Simulation summary

the gas-phase reaction HfCp(NMe2)3 → Hf(NMe2)3 + Cp by PBE0-D3(BJ) → shortest Hf-C bond length to the leaving ligand in the reactant 2.515 Å, longest Hf-C contact to the leaving ligand before dissociation, in the reactant 2.555 Å, sum of Wiberg-Mayer bond orders to the leaving ligand 1.02, Q_Bader(L), L = leaving ligand, reactant geometry -0.59 e, vertical bond dissociation energy, electronic energy only 475 kJ/mol